DFT results

Q: What does SevenNet-0 (machine-learned potential) give for barium manganese arsenide (BaMn2As2) (space group I4/mmm, No. 139) (+1% (110) biaxial strain)?
A: The elastic strain energy is 1.080 meV per atom and the mean in-plane stress (negative in compression) is 0.804 GPa.